With DFT-r2SCAN, we obtain for Tm₂Co₃Si₅ in C2/c, monoclinic (remark: 4f moments left out; the magnetic order is undecided) a magnetic moment of 0.1 μB per atom.

With DFT-r2SCAN, we obtain for YRh₅ in P6/mmm, hexagonal a magnetic moment of 0.0 μB per atom.

Calculations on Ca₂GaSnN in P2₁/m, monoclinic with r²SCAN+rVV10 yield a magnetic moment of 0.0 μB per atom.

With DFT-r2SCAN, we obtain for Lu₇Pd₂Te₂ in Imm2, orthorhombic a magnetic moment of 0.0 μB per atom.

With DFT-r2SCAN, we obtain for Mg56Si7N48Te in F222 a magnetic moment of 0.0 μB per atom.

Calculations on TiSiO₄ in F4̄3m, cubic with r²SCAN+rVV10 yield a magnetic moment of 0.0 μB per atom.

Calculations on Ag₂CuAsS₄ in I4̄, tetragonal with r²SCAN+rVV10 yield a magnetic moment of 0.0 μB per atom.

With DFT-r2SCAN, we obtain for Cu₂GaAlSe₄ in I4̄, tetragonal a magnetic moment of 0.0 μB per atom.

With DFT-r2SCAN, we obtain for Tm₂Ir₂Cu in Immm, orthorhombic (remark: 4f moments left out) a magnetic moment of 0.0 μB per atom.

With r²SCAN+D4, we obtain for Y₃N₂ in R3̄m, rhombohedral a magnetic moment of 0.0 μB per atom.

Calculations on CaCo2Si2 in I4/mmm with r²SCAN+rVV10 yield a magnetic moment of 0.0 μB per atom.

With DFT-r2SCAN, we obtain for Tl₆WO₁₂ in R3̄, rhombohedral a magnetic moment of 0.0 μB per atom.

Calculations on Nb₂OF₈ in P2/c, monoclinic with DFT-r2SCAN yield a magnetic moment of 0.0 μB per atom.

Calculations on CaZn₂(PO₄)₂ in P1̄, triclinic with DFT-r2SCAN yield a magnetic moment of 0.0 μB per atom.

With DFT-r2SCAN, we obtain for Zr₁₃Zn₂ in P1̄, triclinic a magnetic moment of 0.0 μB per atom.

Calculations on CsRbSe in P4/nmm, tetragonal with r²SCAN+rVV10 yield a magnetic moment of 0.0 μB per atom.

With DFT-r2SCAN, we obtain for Rh₂SnGe in P2₁, monoclinic a magnetic moment of 0.0 μB per atom.

Calculations on AuIn₂ in Fm3̄m, cubic with DFT-r2SCAN yield a magnetic moment of 0.0 μB per atom.

Calculations on Y₂PtSe in R3̄m, rhombohedral with optB86b-vdW yield a magnetic moment of 0.0 μB per atom.

With DFT-HSE06, we obtain for Ga₁₁O₁₅N in P1, triclinic a magnetic moment of 0.0 μB per atom.

Calculations on Ca3Cu12MgSn16O48 in Fmm2 with DFT-HSE06 (remark: the magnetic order is undecided) yield a magnetic moment of 0.1 μB per atom.

With DFT-r2SCAN, we obtain for HfFe₃ in P3m1, trigonal a magnetic moment of 1.6 μB per atom.

Calculations on Ni₄Cu₃ in I4/mmm, tetragonal with DFT-r2SCAN (remark: the magnetic order is undecided) yield a magnetic moment of 0.0 μB per atom.

Calculations on Ba₄SnS₅ in I4/m, tetragonal with r²SCAN+rVV10 yield a magnetic moment of 0.0 μB per atom.